Calculated properties

Ga–N bond cleavage in GaF2(H2O)-NHGa(OH)2(H2O) (a cluster model of GaN) by OH⁻ in aqueous solution, explicit solvation by 3 extra waters, 1 molar etchant, hydrolytic mechanism | ωB97M-V/SMD//B3LYP-D4 (remark: this method missed its lab check; includes the metal's uptake of water; the metal may hold too few waters; forms with a further bridge, which can be much lower, were left out) | Gibbs free energy of association of the separated reactants into the reactant complex at 25 °C -59.2 kJ/mol | ΔG(separated reactants → TS) at 25 °C for Ga–N rupture -6.7 kJ/mol | ΔG(separated reactants → product complex) at 25 °C -70.2 kJ/mol
aqueous-phase B–O bond breaking in the B(OH)F-OSi(OH)3 borosilicate-glass cluster model by anionic OH⁻ with N(CH3)4⁺, 3 extra explicit H2O, [preassociated etchant] = 1 M, associative mechanism | PBE0-D3(BJ)/SMD//B3LYP-D4 (remark: this method missed its lab check) | Gibbs free energy of association of the separated reactants into the reactant complex at 25 °C -34.2 kJ/mol | ΔG_TS1 referenced to the separate reactants (B–O bond making and H transfer, T = 25 °C) -9.7 kJ/mol | ΔG(INT) vs. separated reactants (adduct, 25 °C) -68.5 kJ/mol | G_rel(TS2) at 25 °C (B–O bond rupture, isolated reactants = 0) -8.9 kJ/mol | ΔG(separated reactants → product complex) at 25 °C -43.8 kJ/mol
the aqueous cleavage of the Sn-N bond of Sn(OH)3-NHSn(OH)3 (a cluster model of the oxidised surface of a nitride of Sn) by H3PO4, 3 further explicit waters, etchant at 1 mol/L, a path on which the metal first binds the new group | ωB97M-V/SMD//B3LYP-D4 (remark: this method missed its lab check; includes the metal's uptake of water; the metal may hold too few waters; forms with a further bridge, which can be much lower, were left out) | Gibbs free energy of association of the separated reactants into the reactant complex at 25 °C -102.7 kJ/mol | ΔG_TS1 referenced to the separate reactants (Sn–O bond making and H transfer, T = 25 °C) -96.6 kJ/mol | ΔG(separated reactants → product complex) at 25 °C -145.1 kJ/mol
the aqueous cleavage of the Si-O bond of Si(OSiH3)F2-OSiH3 (a cluster model of SiO2) by H3PO4, 4 further explicit waters, etchant at 1 mol/L, associative path | r²SCAN-D4/SMD//B3LYP-D4 (remark: this method missed its lab check) | Gibbs free energy of association of the separated reactants into the reactant complex at 25 °C 27.0 kJ/mol | activation free energy from the separated reactants to the first transition state (Si–O bond formation) at 25 °C 44.7 kJ/mol | relative Gibbs energy of intermediate 1 (adduct, 25 °C, separated reactants = 0) 24.5 kJ/mol | Gibbs free energy of the second intermediate (adduct) relative to the separated reactants at 25 °C 42.7 kJ/mol | relative Gibbs energy of TS3 (Si-O scission, 25 °C, separated reactants = 0) 52.2 kJ/mol | ΔG(separated reactants → product complex) at 25 °C 42.0 kJ/mol
aqueous-phase Si–Cl cleavage through HF attack on a Si(SiH3)3–Cl cluster representing silicon after halogen etching, no added explicit waters, c(etchant) = 1 mol dm⁻³, adduct-free direct pathway | r²SCAN-D4/SMD//B3LYP-D4 (remark: this method missed its lab check) | Gibbs free energy of association of the separated reactants into the reactant complex at 25 °C 20.9 kJ/mol | free-energy barrier from the separated reactants for Si–F bond formation and Si–Cl bond cleavage with hydrogen transfer at 25 °C 147.0 kJ/mol | ΔG(separated reactants → product complex) at 25 °C 7.4 kJ/mol
Ge(OH)3-GeH3 as a germanium cluster model, Ge-Ge bond oxidized by H2O2(aq) with NH3(aq), multi-step oxidation pathway, 3 extra explicit waters, 1 mol L⁻¹ pre-associated etchant | ωB97M-V/SMD//B3LYP-D4 (remark: this method missed its lab check) | Gibbs free energy of association of the separated reactants into the reactant complex at 25 °C 23.5 kJ/mol | ΔG_TS1 referenced to the separate reactants (Ge–O bond making and H transfer, T = 25 °C) 42.0 kJ/mol | ΔG(INT) vs. separated reactants (adduct, 25 °C) 36.8 kJ/mol | ΔG(separated reactants → product complex) at 25 °C -336.9 kJ/mol
Si–H oxidation in Si(SiH3)(OH)2–H (Si cluster model) by H2SO5(aq), multi-step oxidation pathway, 3 extra explicit waters, 1 mol L⁻¹ pre-associated etchant | r²SCAN-D4/SMD//B3LYP-D4 (remark: this method missed its lab check) | Gibbs free energy of association of the separated reactants into the reactant complex at 25 °C 10.5 kJ/mol | ΔG_TS1 referenced to the separate reactants (Si–O bond making and H transfer, T = 25 °C) 49.8 kJ/mol | ΔG(INT) vs. separated reactants (adduct, 25 °C) 35.4 kJ/mol | ΔG‡_TS2 vs. infinitely separated reactants, H-O formation, Si-H and O-O scission, 2 H transfers, 25 °C 43.5 kJ/mol | ΔG(separated reactants → product complex) at 25 °C -444.4 kJ/mol
aqueous-phase hydrolysis of the Ge-O linkage by water in the Ge(SiH3)3-OH cluster representing SiGe, neat H₂O, direct path not via an adduct, 3 added explicit H₂O | r²SCAN-D4/SMD//B3LYP-D4 (remark: this method missed its lab check) | Gibbs free energy of association of the separated reactants into the reactant complex at 25 °C 10.5 kJ/mol | activation free energy with respect to the isolated reactants at 25 °C (Ge–O scission with new Ge–O bond formation and 4 H transfers) 98.3 kJ/mol | ΔG(separated reactants → product complex) at 25 °C 8.2 kJ/mol
aqueous-phase oxidation of GeH2(SiH3)-SiH3 (a model cluster for SiGe) with H2O2 at the Ge-Si bond, explicit solvation by 2 extra waters, 1 molar etchant, oxidation in more than one elementary step | ωB97M-V/SMD//B3LYP-D4 (remark: this method missed its lab check) | Gibbs free energy of association of the separated reactants into the reactant complex at 25 °C 26.5 kJ/mol | intermediate Gibbs free energy w.r.t. reactants at infinite separation (unbroken bond, 25 °C) 122.2 kJ/mol | Gibbs energy of the second transition state relative to the separated reactants (Ge-O forms, Ge-Si breaks, O-O breaks and H transfer, 25 °C) 140.0 kJ/mol | ΔG(separated reactants → product complex) at 25 °C -400.1 kJ/mol
Si–N bond cleavage in SiF3-NHBH2 (a cluster model of SiBN) by OH⁻ in aqueous solution, 3 additional explicit water molecules, 1 M etchant, associative mechanism | ωB97M-V/C-PCM//B3LYP-D4 (remark: this method missed its lab check) | Gibbs free energy of association of the separated reactants into the reactant complex at 25 °C 22.5 kJ/mol | ΔG_TS1 referenced to the separate reactants (Si–O bond making and H transfer, T = 25 °C) 27.8 kJ/mol | ΔG(INT) vs. separated reactants (adduct, 25 °C) -82.4 kJ/mol | G_rel of the second TS (Si–N bond rupture with 2 H transfers, 25 °C, isolated reactants = 0) 16.0 kJ/mol | ΔG(separated reactants → product complex) at 25 °C -124.5 kJ/mol
oxidation of the Si-Si bond of cluster-model silicon, SiH3-SiH3, by Br2 in water, extra explicit H2O: 3, etchant: 1 mol/L, mechanism: one-step oxidation | r²SCAN-D4/SMD//B3LYP-D4 (remark: this method missed its lab check) | Gibbs free energy of association of the separated reactants into the reactant complex at 25 °C 35.2 kJ/mol | Gibbs energy of the transition state relative to the separated reactants (Si-O forms, Si-Br forms, Si-Si breaks and Br-Br breaks, 25 °C) 52.4 kJ/mol | ΔG(separated reactants → product complex) at 25 °C -277.3 kJ/mol
Si(SiH3)(OH)2-H cluster (silicon model) with its Si-H bond oxidized by peracetic acid and HF in aqueous solution, multi-step oxidation pathway, 3 extra explicit waters, 1 mol L⁻¹ pre-associated etchant | ωB97M-V/SMD//B3LYP-D4 (remark: this method missed its lab check) | Gibbs free energy of association of the separated reactants into the reactant complex at 25 °C 13.5 kJ/mol | ΔG(separated reactants → TS1) for Si-O formation with 3 H transfers at 25 °C 61.2 kJ/mol | ΔG(INT) vs. separated reactants (adduct, 25 °C) 44.1 kJ/mol | ΔG‡_TS2 vs. infinitely separated reactants, H-O formation, Si-H and O-O scission, 4 H transfers, 25 °C 102.6 kJ/mol | ΔG(separated reactants → product complex) at 25 °C -463.5 kJ/mol
the aqueous oxidation of the Ge-Si bond of GeH(SiH3)(OH)-SiH3 (a cluster model of SiGe) by peracetic acid with HF, 3 further explicit waters, etchant at 1 mol/L, its parts already together, multistep oxidation | ωB97M-V/SMD//B3LYP-D4 (remark: this method missed its lab check) | Gibbs free energy of association of the separated reactants into the reactant complex at 25 °C 19.9 kJ/mol | ΔG(separated reactants → TS1) for Si-O formation with 3 H transfers at 25 °C 66.1 kJ/mol | intermediate Gibbs free energy w.r.t. reactants at infinite separation (unbroken bond, 25 °C) 61.6 kJ/mol | Gibbs energy of the second transition state relative to the separated reactants (Ge-O forms, Ge-Si breaks, O-O breaks and 3 H transfers, 25 °C) 81.1 kJ/mol | ΔG(separated reactants → product complex) at 25 °C -437.4 kJ/mol
aqueous cleavage of the Si-N bond of SiCl(OH)2-NHSiH3 (a cluster model of nitride with leftover Cl) by HF2⁻, 3 additional explicit water molecules, 1 M etchant, associative mechanism | ωB97M-V/SMD//B3LYP-D4 (remark: this method missed its lab check) | Gibbs free energy of association of the separated reactants into the reactant complex at 25 °C 5.4 kJ/mol | ΔG(INT) vs. separated reactants (adduct, 25 °C) -8.9 kJ/mol | G_rel(TS2) at 25 °C (Si–N bond rupture, isolated reactants = 0) -3.7 kJ/mol | ΔG(separated reactants → product complex) at 25 °C -54.7 kJ/mol
Zn–O cleavage by H2SO4(aq) in Zn(OH)(H2O)2–OZn(OH)(H2O)2 (In, Ga, Zn or Sn oxide model cluster, e.g. for IGZO or ITO), reactants plus 3 explicit H2O, preformed etchant complex conc. 1 M, incoming group attaches to the metal first | ωB97M-V/C-PCM//B3LYP-D4 (remark: this method missed its lab check; includes the metal's uptake of water; the metal may hold too few waters; forms with a further bridge, which can be much lower, were left out) | Gibbs free energy of association of the separated reactants into the reactant complex at 25 °C -136.3 kJ/mol | activation free energy from the separated reactants to the first transition state (Zn–O bond formation) at 25 °C -132.6 kJ/mol | G_rel(TS2) at 25 °C (Zn–O bond rupture, isolated reactants = 0) -115.7 kJ/mol | ΔG(separated reactants → product complex) at 25 °C -124.3 kJ/mol
the aqueous cleavage of the Si-Si bond of Si(OH)3-Si(GeH3)3 (a cluster model of SiGe) by water, 3 further explicit waters, in pure water, direct path with no adduct | LC-ωPBE-D3(BJ)/SMD//B3LYP-D4 (remark: this method missed its lab check) | Gibbs free energy of association of the separated reactants into the reactant complex at 25 °C 5.1 kJ/mol | first-step activation free energy measured from the separated reactants (Si–O formation with Si–Si scission and H transfer, 25 °C) 96.8 kJ/mol | G_rel of the intermediate after bond scission and attachment of a new group to the center (25 °C, reference: separated reactants) 64.5 kJ/mol | TS2 free energy referenced to the free reactants (H-transfer step, T = 25 °C) 64.2 kJ/mol | ΔG(separated reactants → product complex) at 25 °C -69.9 kJ/mol
aqueous cleavage of the Si-H bond of Si(OH)-H on an edge of a ten-atom cage cut from silicon and capped with H, as on a (100) face (a cluster model of silicon) by HF2⁻ with NH4⁺, extra explicit H2O: 3, etchant: 1 mol/L, preassociated, pathway: direct, no adduct | ωB97M-V/SMD//B3LYP-D4 (remark: this method missed its lab check) | Gibbs free energy of association of the separated reactants into the reactant complex at 25 °C 23.6 kJ/mol | transition-state Gibbs energy with respect to the separated reactants at 25 °C (Si-F bond forming, Si-H bond breaking, 2 hydrogen transfers) 94.9 kJ/mol | ΔG(separated reactants → product complex) at 25 °C -64.3 kJ/mol
aqueous Si–Si hydrolysis of the silicon model cluster Si(OH)3–SiH(SiH3)2, extra explicit H2O: 3, medium: pure water, mechanism: associative | LC-ωPBE-D3(BJ)/SMD//B3LYP-D4 (remark: this method missed its lab check) | Gibbs free energy of association of the separated reactants into the reactant complex at 25 °C 10.6 kJ/mol | relative Gibbs energy of intermediate 1 (adduct, 25 °C, separated reactants = 0) 52.4 kJ/mol | ΔG‡ measured from the separated reactants at 25 °C (TS2: Si–Si scission and H transfer) 98.4 kJ/mol | G_rel of intermediate 2 after bond scission and attachment of a new group to the center (25 °C, reference: separated reactants) 63.4 kJ/mol | ΔG(separated reactants → product complex) at 25 °C -71.8 kJ/mol
the aqueous cleavage of the Si-Si bond of SiF3-SiH2SiH3 (a cluster model of silicon) by HF, 3 further explicit waters, etchant at 1 mol/L, associative path | DLPNO-CCSD(T)/CBS//B3LYP-D4 plus ωB97M-V/SMD solvation (remark: this method missed its lab check) | Gibbs free energy of association of the separated reactants into the reactant complex at 25 °C 26.8 kJ/mol | ΔG(separated reactants → TS1) for Si-F formation with 2 H transfers at 25 °C 33.4 kJ/mol | ΔG(INT) vs. separated reactants (adduct, 25 °C) 13.0 kJ/mol | ΔG‡ measured from the separated reactants at 25 °C (TS2: Si–Si scission and H transfer) 99.1 kJ/mol | ΔG(separated reactants → product complex) at 25 °C -97.2 kJ/mol
hydrolytic Si–O bond scission of Si(OH)3-OH by H3O⁺ in aqueous acid, +1 explicit H2O, [etchant] = 1 M, associative route | DLPNO-CCSD(T)/CBS//B3LYP-D4 plus ωB97M-V/SMD solvation (remark: this method missed its lab check; with so few waters the separated reactants lie too high, so the etchant seems too reactive) | Gibbs free energy of association of the separated reactants into the reactant complex at 25 °C 22.5 kJ/mol | ΔG(INT) vs. separated reactants (adduct, 25 °C) 56.5 kJ/mol | ΔG(separated reactants → product complex) at 25 °C 22.5 kJ/mol
Si-Si bond of Si(OH)F-Si on an edge of an H-terminated ten-atom silicon cluster (a (100) surface model), oxidized by H2O2 in the presence of HCl in water, multi-step oxidation pathway, 3 extra explicit waters, 1 mol L⁻¹ pre-associated etchant | ωB97M-V/SMD//B3LYP-D4 (remark: this method missed its lab check) | Gibbs free energy of association of the separated reactants into the reactant complex at 25 °C 14.2 kJ/mol | ΔG(INT) vs. separated reactants (adduct, 25 °C) 53.0 kJ/mol | free energy of the second transition state (formation of the Si-O bond, cleavage of the Si-Si and O-O bonds and 2 hydrogen transfers) with respect to the isolated reactants at 25 °C 70.3 kJ/mol | ΔG(separated reactants → product complex) at 25 °C -517.0 kJ/mol
the aqueous cleavage of the Ti-N bond of Ti(OH)3-NHTi(OH)3 (a cluster model of the oxidised surface of a nitride of Ti) by two HF, 3 further explicit waters, etchant at 1 mol/L, its parts already together, a path on which the metal first binds the new group | r²SCAN-D4/SMD//B3LYP-D4 (remark: this method missed its lab check; includes the metal's uptake of water; the metal may hold too few waters; forms with a further bridge, which can be much lower, were left out) | Gibbs free energy of association of the separated reactants into the reactant complex at 25 °C -54.5 kJ/mol | Gibbs free energy of the second intermediate (bond intact, new non-water ligand on the metal) relative to the separated reactants at 25 °C -111.6 kJ/mol | relative Gibbs energy of TS3 (Ti-N scission, 25 °C, separated reactants = 0) -79.8 kJ/mol
aqueous Si–N bond cleavage in Si(OH)3-NHSiH3 (Si3N4 cluster model) by H2O with the assistance of H2SO4, 3 extra explicit H2O, [preassociated etchant] = 1 M, associative mechanism | ωB97M-V/SMD//B3LYP-D4 (remark: this method missed its lab check) | Gibbs free energy of association of the separated reactants into the reactant complex at 25 °C 8.6 kJ/mol
oxidation of the Si-Si bond of cluster-model silicon, SiF3-SiF3, by H2O2 in water, explicit solvation by 3 extra waters, 1 molar etchant, oxidation in more than one elementary step | r²SCAN-D4/SMD//B3LYP-D4 (remark: this method missed its lab check) | Gibbs free energy of association of the separated reactants into the reactant complex at 25 °C 1.8 kJ/mol | relative Gibbs energy of intermediate 1 (adduct, 25 °C, separated reactants = 0) 3.8 kJ/mol | Gibbs free energy of the second intermediate (adduct) relative to the separated reactants at 25 °C -22.4 kJ/mol | ΔG(separated reactants → H-transfer TS3) at 25 °C -15.4 kJ/mol | free energy of adduct intermediate IM3 with respect to the isolated reactants at 25 °C -18.6 kJ/mol | ΔG for forming the fourth intermediate, an adduct, from the isolated reactants at 25 °C -10.9 kJ/mol